crystal & symmetry & functional & magnetic moment per atom [μB/atom] \\
\hline
cubic LiPdBi & No. 216 & DFT-r2SCAN & 0.00 \\
rhombohedral Sn2BiTe & No. 166 & r2SCAN+rVV10 & 0.00 \\
rhombohedral Li3YS3 & No. 148 & r2SCAN+rVV10 & 0.00 \\
NpRuGa2 & P21/m & DFT-r2SCAN & 0.90 \\
monoclinic AgCdInS3 & No. 9 & HSE06+D3 & 0.00 \\
orthorhombic Y3Au2Ga3 & No. 63 & DFT-r2SCAN & 0.00 \\
cubic YbTh31 & No. 221 & DFT-PBEsol & 0.00 \\
monoclinic Y3Te2S & No. 12 & r2SCAN+rVV10 & 0.00 \\
orthorhombic SrPdIn2 & No. 63 & r2SCAN+rVV10 & 0.00 \\
VRu2Be & Fm-3m & DFT-r2SCAN & 0.00 \\
InS & P63/mmc & HSE06+D3 & 0.00 \\
monoclinic CsY3Cu2Te6 & No. 12 & DFT-HSE06 & 0.00 \\
tetragonal YAg4Al2 & No. 139 & DFT-r2SCAN & 0.00 \\
pyrochlore yttrium pyrogermanate & - & r2SCAN+rVV10 & 0.00 \\
triclinic Ag8ScAs7Se16 & No. 2 & r2SCANh & 0.00 \\
monoclinic Zn2WO4 & No. 15 & r2SCAN+U & 0.00 \\